DFT results

1. trigonal SbSeCl (P3m1, No. 156), ultrathin sheet, 4 layers: rVV10 (remark: doubtful) electron work function 4.6 eV
2. Hf4InC2Sb, (11-20) film, about 8 Å thick (on the ordered crystal's own axes), with Bi for the outermost Sb: DFT-LDA electron work function 3.6 eV
3. (112̄0)-oriented rhombohedral NiCu₃Al₃ surface (R3m, No. 160), 6.7 Å film: DFT (PBEsol) electron work function 4.5 eV
4. (101)-oriented tetragonal YSc₂Ir₃ surface (P4/mmm, No. 123), 12.3 Å film: r2SCAN meta-GGA electron work function 3.5 eV